{"compound": "α-Al2O3", "system": "La-vacancy pair (La_Al–V_O), net magnetization 0 μB (q = +2), 1 μB (q = +1), metastable geometry for q = +2", "method": "HISS", "remark": "such values missed their lab check", "emission width at 0 K (electron capture at charge +2) [eV]": 0.70, "emission width at 0 K (hole capture at charge +1) [eV]": 0.71}
{"compound": "amorphous TiO2", "system": "reaction Ti-O + CH3OH → Ti-OCH3 + H-O of one molecule with one Ti-O bond, at one 1.95 Å bond picked as typical, with the attacked Ti bonded to 6 O, and the leaving O to 3 Ti at angles of 107° and 135° to the bond", "method": "r2SCAN on r2SCAN+rVV10 geometries", "remark": "barely checked against measurements; a learned potential made the glass; other bonds change too; probably about 0.2 eV too low, to judge by coupled cluster on molecules; the search is unsure in glasses with a metal; the attacked bond doesn't fully break; a higher saddle may lie on the way", "transition-state energy (relative to the free gas and the empty glass) [eV]": 4.28}
{"compound": "pristine monoclinic HfO2(001)", "system": "C atom (in C4H10AlO; bonded to 3 H and C; one of 2 alike) of reacted AlMe2(OiPr) (split into C4H10AlO (on Hf and O) and CH3 (on Hf)), θ = 0.95 nm⁻²", "method": "PBEsol ΔSCF on r2SCAN+rVV10 geometries", "remark": "its lab check passed, but had no case like this; the surface is metastable, as it has a lower form; other products may be lower", "core-level C 1s binding energy (from the vacuum level of the adsorbate-free surface, calibrated to one measured line) [eV]": 290.30}
{"compound": "unmodified iridium (111)", "system": "ordered monolayer of the alkyne C8H6 (R-C≡CH → RCC* + ½ H2, R = phenyl), areal density 3.93 nm⁻², 2-molecule supercell", "method": "BEEF-vdW on rev-vdW-DF2 geometries", "remark": "not checked against measurements; a thicker slab probably binds a little more strongly", "reaction energy per molecule (from the uncoated surface and the gas, negative if favourable) [eV]": -1.56}
{"compound": "surface reaction AlH(CH3)2_ad → Al(CH3)2_ad + H_ad on Al-terminated RuAl(100) in the presence of 16.7 coadsorbed O per nm²", "system": "lateral cell area: 1.07 nm²", "method": "harmonic transition-state theory on RPBE//rev-vdW-DF2", "remark": "the surface itself rearranges; the layer rearranges into a lower form than its reference; an adsorbed state may be short-lived; the layer has a lower arrangement that the search missed; only an estimate, as no saddle converged; may be too fast, as any rise to the separated fragments isn't counted", "log10 of the backward rate constant in s⁻¹ (300 °C, per site at unit coverages)": -2.8}
{"compound": "a regular Hf-O bond near the interface of monoclinic HfO2(001) on amorphous SiO2", "system": "0.3 Å into the monoclinic HfO2 from interface 1, total charge 0, reaction: Hf-O + H2S → Hf-SH + H-O", "method": "r2SCAN", "remark": "one path at one site in one model; not checked against measurements", "energy of the initial state relative to the neutral site alone and H2S in the gas [eV]": 0.26, "energy of the transition state relative to the neutral site alone and H2S in the gas [eV]": 0.95, "energy of the final state relative to the neutral site alone and H2S in the gas [eV]": 0.48}
{"compound": "bare monoclinic ZrO2(-111)", "system": "S atom (bonded to 2 H, and to Zr of the surface; donating an H bond to O) of intact adsorbed H2S, coverage 0.75 per nm²", "method": "PBEsol ΔSCF on r2SCAN+rVV10 geometries", "remark": "its lab check passed, but had no case like this; at best metastable, as a reacted form is lower", "core-level S 2p3/2 binding energy (from the vacuum level of the adsorbate-free surface, calibrated to one measured line) [eV]": 168.72}
{"compound": "O interstitial near the amorphous HfO2/monolayer MoS2 interface", "system": "0.0 Å into the monolayer MoS2 from interface 2, bonded to 1 Hf + 1 S at charge 0, bonded to 1 Hf + 1 S at charge -2", "method": "HSE06+D3(BJ)", "remark": "one site in one model; includes a wider rearrangement of the stack; not converged with the cell's size; this method missed its lab check", "mass-weighted displacement ΔQ between the charge states (0/-2) [amu^½ Å]": 6.3}
{"compound": "(001)Ge/HfO2 structure", "system": "added F atom (bonded to 1 Ge at 1.78 Å; 0.9 Å into the amorphous HfO2 from the interface) at a Ge dangling bond (backed by three Ge) with added F (charge 0; 0.1 Å into the amorphous HfO2 from the interface) in a stack", "method": "HSE06 ΔSCF", "remark": "atoms' shifts narrowly missed their lab check; one small model of the interface; includes a wider rearrangement of the stack; atoms move off their sites", "core-level F 1s binding energy (from the valence band maximum of Ge, calibrated to one measured line) [eV]": 683.18}
{"compound": "zinc-blende SiGe", "space_group": "F-43m", "system": "Fe at the Si position, ordered alloy, ground-state structure in each charge state", "method": "DD-r2SCAN", "remark": "not checked against measurements", "lowest principal value of the elastic dipole (positive if it expands the crystal) (charge -2, Fermi level at the valence band top) [eV]": 1.5, "middle principal value of the elastic dipole (positive if it expands the crystal) (charge -2, Fermi level at the valence band top) [eV]": 1.5, "highest principal value of the elastic dipole (positive if it expands the crystal) (charge -2, Fermi level at the valence band top) [eV]": 3.3}
{"compound": "gas-phase dissociation Se(tBu)2 → Se(tBu) + tBu", "method": "r2SCAN-D4//ωB97X-D3(BJ)", "remark": "not checked against measurements", "bond dissociation energy at 0 K [eV]": 2.10}
{"compound": "entrance-channel complex of the protolysis AlH(CH3)2(g) + (CH3)2NNH2(g) → Al(CH3N(CH3)NH)(CH3)2(g) + H2(g)", "system": "S = 0", "method": "PBE0-D3(BJ)//ωB97X-D3(BJ)", "remark": "not checked against measurements", "enthalpy at 298 K relative to the separated reactants [kJ/mol]": -117.1}
{"compound": "gas-phase dissociative electron attachment e⁻ + Pd(OH)(dmap) → Pd(OH)⁻ + dmap", "system": "dmap: 1-dimethylamino-2-propoxo", "method": "ωB97M-V//ωB97X-D3(BJ)", "remark": "not checked against measurements", "thermochemical threshold energy at 0 K [eV]": 1.78}
{"compound": "wurtzite GaN", "space_group": "P6_3mc", "system": "P-N pair (P_N–N_i), charge 0, spin 1/2, about Cs symmetry, nucleus: Ga with 3 N at 1.92 to 1.93 Å and 1 P at 2.17 Å, 2.17 Å from the atom with the most spin", "method": "PBEsol on HSE06 geometries", "quadrupole coupling eQVzz/h of ⁶⁹Ga [MHz]": 9.12, "net spin on the atom (in its Voronoi cell) [electrons]": 0.003}
{"compound": "a-In–Ga–Zn–O with cation ratio In:Ga:Zn = 4:1:1", "system": "In atom (bonded to 6 O; to 4 O without the defect; 3.11 Å from the defect) at interstitial H (charge -1; as a hydroxyl; nearest metals In at 2.6 Å, In at 2.6 Å, In at 2.7 Å, Ga at 3.1 Å and In at 3.1 Å)", "method": "r2SCAN", "remark": "not checked against measurements; a learned potential made the glass; metals trap two of the electrons, and in HSE06 such forms are almost never as stable as charge +1; includes a lasting rearrangement of the glass; without the cell's charged background, about 0.2 eV higher per unit of positive charge; with the core hole its sign may differ", "initial-state In 1s binding-energy shift (relative to its element's mean in the defect-free film) [eV]": 0.14, "initial-state In 1s binding-energy shift (relative to the same atom without the defect) [eV]": -0.11}
{"compound": "alpha-PbO2-type polymorph of TiO2 with 1 magnesium and 1 tungsten co-substituted for titanium in every 16 formula units", "system": "energetically preferred among sampled configurations, mechanically free", "method": "HSE06 on r2SCAN+rVV10 geometries", "remark": "the same calculation in r2SCAN+rVV10 missed its lab check; these methods wrongly put other TiO2 phases below rutile; the α-PbO2-type cell's phonons weren't tested", "energy relative to the rutile phase [meV per formula unit]": 7.5}
{"compound": "a-In–Ga–Zn–O with cation ratio In:Ga:Zn = 2:3:1", "system": "O atom (bonded to 2 In, 1 Ga and 1 Zn at 1.89 to 2.43 Å), defect-free quenched configuration #5", "method": "LAK on r2SCAN geometries", "remark": "such values missed their lab check; a learned potential made the glass", "quadrupole coupling C_Q of ¹⁷O [MHz]": -3.54}
{"compound": "non-crystalline In-Ga oxide of metal composition In:Ga = 1:1", "system": "O atom (bonded to 2 In and 1 Ga; 2.93 Å from the defect) at interstitial H (charge -1; as H on metal; nearest metals Ga at 1.7 Å, In at 1.8 Å, Ga at 2.7 Å, In at 3.1 Å and Ga at 3.3 Å)", "method": "r2SCAN", "remark": "such values missed their lab check; a learned potential made the glass; usually not the lowest form at this charge; includes a lasting rearrangement of the glass", "quadrupole coupling C_Q of ¹⁷O [MHz]": 5.92, "field-gradient asymmetry η": 0.21}
{"compound": "bare Ge(100) p(2×2) surface with tilted dimers", "system": "C atom (bonded to 3 C and Ru) of intact adsorbed Ru(EtCp)2, θ = 0.78 nm⁻²", "method": "r2SCAN+rVV10", "remark": "partly dissociated, with a bond stretched by over 18%", "shortest bond length C-C [Å]": 1.43, "longest bond length C-C [Å]": 1.49, "bond length C-Ru [Å]": 2.26, "height above the adsorbate-free surface's top heavy atom [Å]": 2.9}
{"compound": "non-crystalline In-Ga oxide of metal composition In:Ga = 1:5", "system": "O atom (bonded to 1 In and 2 Ga at 1.83 to 2.15 Å), defect-free quenched configuration #6", "method": "r2SCAN with semicore states", "remark": "such values missed their lab check; a learned potential made the glass", "quadrupole coupling C_Q of ¹⁷O [MHz]": 5.27}
{"compound": "Zr-substituted wurtzite AlN (cation-site fraction 6.25%) with compensating cation vacancies (cation-site fraction 2.08%)", "system": "(0001) film with ε_xx = ε_yy = 0% in the film plane, one Al44Zr3N48 SQS supercell, all dipoles reversed together via the layered hexagonal structure", "method": "r2SCAN+rVV10", "remark": "not checked against measurements", "switching barrier [meV per formula unit]": 329.8, "energy of the reversed state relative to the start, with the dopants left in place [meV per formula unit]": 0.1, "spontaneous polarization (half the charge switched along c) [μC/cm²]": 125.7}
{"compound": "β-Si3N4(0001) with 6.0 NH2 and 6.0 NH per nm²", "system": "band of the N-H stretch of NH bonded to Hf and Si (one mode per cell) at the reacting site after the step N-H* + N-HfCl3* → (N)2HfCl2* + HCl (earlier: HfCl4 binds at N-H and loses Cl as HCl), 1.5 nm² cell", "method": "r2SCAN+rVV10", "remark": "the product may have lower forms", "mean length of the stretching bonds [Å]": 1.020, "Cartesian force constant between the bond's two atoms (along the bond) [eV/Å²]": 39.4}
{"compound": "gaseous CrI", "system": "name: chromium monoiodide", "method": "binary-encounter-Bethe (BEB) theory on G0W0 levels//ωB97X-D3(BJ)", "remark": "not checked against measurements", "electron-impact ionization rate coefficient (Maxwellian electrons, kT = 2 eV) [m³/s]": 1e-15, "electron-impact ionization rate coefficient (Maxwellian electrons, kT = 3 eV) [m³/s]": 5.9e-15, "electron-impact ionization rate coefficient (Maxwellian electrons, kT = 5 eV) [m³/s]": 2.7e-14, "electron-impact ionization rate coefficient (Maxwellian electrons, kT = 10 eV) [m³/s]": 1e-13}
{"compound": "α-cristobalite SiO2(101) slab with 4.9 single Si–OH groups per square nanometer of surface", "system": "reaction O-Si(OEt)3* + OH → O-Si(OEt)2(OCHMe)* + H2O (hydrogen abstraction by a radical; following O-H* + Si(OEt)4 → O-Si(OEt)3* + EtOH; the grafted Si is bonded to one O of the surface), lateral cell size 1.63 nm²", "method": "r2SCAN+rVV10", "highest occupied level of the slab (before the step, relative to vacuum) [eV]": -7.14, "lowest unoccupied level of the slab (before the step, relative to vacuum) [eV]": -1.09, "highest occupied level of the slab (after the step, with any gaseous product gone, relative to vacuum) [eV]": -4.24, "lowest unoccupied level of the slab (after the step, with any gaseous product gone, relative to vacuum) [eV]": -1.34}
{"compound": "aqueous Ge(OH)F2-OSiH3 + HCl reaction (Ge–O cleavage, SiGe oxide cluster model)", "system": "microsolvated by 3 additional H2O, c(preassociated etchant) = 1 mol/L, associative path", "method": "ωB97M-V/SMD//B3LYP-D4", "remark": "this method missed its lab check; the change with temperature is unreliable; another path, with a much lower barrier, may be taken instead", "Gibbs energy barrier at 80 °C (largest rise from the reactants or any minimum reached first) [kJ/mol]": 34.8, "log10 of the Eyring rate per bond in s⁻¹ (80 °C, 1 mol/L of preassociated etchant)": 7.7}
{"compound": "single rhodium adatom supported on monolayer SnS2 in the 1T phase", "method": "HSE06+D3(BJ)//r2SCAN+rVV10", "remark": "the same calculation in r2SCAN+rVV10 missed its lab check on metal adatoms", "adsorption energy from the free atom (negative if bound) [eV]": -4.248}
{"compound": "2H-MoSe2 (P63/mmc) with a substitutional Ti_Mo density of 6.7×10²⁰ cm⁻³ (4.17% of the Mo sublattice)", "system": "layered crystal in bulk form, neutral dopant superlattice, r2SCAN+rVV10 cell parameters of the undoped host, SOC excluded", "method": "r2SCAN on r2SCAN+rVV10 geometries", "remark": "not checked against measurements", "energy of the conduction valley at 0.25 of the way from K to H relative to the band edge (undoped host) [eV]": 0.179, "change on doping in the energy of the conduction valley at 0.25 of the way from K to H relative to the band edge [eV]": -0.001, "depth of the valence valley at K below the valence band edge (undoped host) [eV]": 0.323, "change on doping in the depth of the valence valley at K below the valence band edge [eV]": -0.082}
{"compound": "amorphous HfAl2O5", "system": "one Kr atom, at one cell's bottleneck, in a ring of 5 Al and 5 O atoms, centred 1.17 Å from the nearest atom of the undisturbed glass, closest contact Kr to Al 2.48 Å, at the transition state", "method": "r2SCAN+rVV10", "remark": "a learned potential made the glass; bonds of the glass change; a lower path may be missing", "Bader charge of Kr [e]": -0.05, "largest displacement of an atom of the glass [Å]": 1.83, "strain energy of the glass [eV]": 3.57, "strain energy that stays once the gas is removed [eV]": 0.46}
{"compound": "gaseous SF5Cl", "system": "name: chloropentafluorosulfur", "method": "binary-encounter-Bethe (BEB) theory on G0W0 levels//ωB97X-D3(BJ)", "remark": "not checked against measurements", "electron energy at the peak of the ionization cross section [eV]": 107}
{"compound": "the gas-phase abstraction IrCl(CO)3 + CH3 → Ir(CO)3 + CH3Cl", "method": "PW6B95-D3(BJ)//ωB97X-D3(BJ)", "remark": "the same calculation in ωB97M-V missed its lab check on transition metals' reaction enthalpies; strong spin-orbit coupling is left out", "reaction enthalpy at 298 K [kJ/mol]": 28.3}
{"compound": "non-crystalline Ga-Zn oxide of metal composition Ga:Zn = 1:2", "system": "O atom (bonded to 1 Ga and 3 Zn; 3.32 Å from the defect) at interstitial H (charge -1; as H on metal; nearest metals Ga at 1.6 Å, Ga at 2.4 Å, Zn at 3.0 Å, Zn at 3.2 Å and Zn at 3.3 Å)", "method": "LAK on r2SCAN geometries", "remark": "such values missed their lab check; a learned potential made the glass; usually not the lowest form at this charge; includes a lasting rearrangement of the glass", "quadrupole coupling C_Q of ¹⁷O [MHz]": -2.71}
{"compound": "Ti(CH3O)Cl3···CH3OH precursor complex on the gas-phase protolysis pathway to Ti(CH3O)2Cl2 + HCl", "system": "S = 0", "method": "PBE0-D3(BJ)//ωB97X-D3(BJ)", "remark": "not checked against measurements", "enthalpy at 298 K relative to the separated reactants [kJ/mol]": -48.4}